Calculated properties

[DD-PBE0] RbCdYBr5Cl [P1, #1], ε_[001] = -1%, uniaxial: calculated E_gap = 6.14 eV
[DFT-r2SCAN] Ti3Ir2AgGaAl2 [Amm2, #38]: density ρ = 9.082 g/cm3, average distance from each atom to its closest neighbor = 2.637 Å, cell length a = 2.987 Å, b = 12.67 Å, c-axis length = 7.338 Å, mean Ag-site bond distance (CN = 11) = 2.742 Å